Computed values

| crystal | case | theory | remark | minimum Hirshfeld spin population on a single dimethylamido ligand | maximum integrated Hirshfeld spin density on one dimethylamino group |
|---|---|---|---|---|---|
| gaseous Hf(GeH3)(NMe2)3⁻ | doublet, anion of: tris(dimethylamido)(germyl)hafnium | ωB97X-D3(BJ) | the ion is at best metastable | 0.05 | 0.10 |
| gaseous Ti(NCO)(NMe2)3⁺ | doublet, cation of: tris(dimethylamido)(isocyanato)titanium | ωB97X-D3(BJ) | - | 0.02 | 0.91 |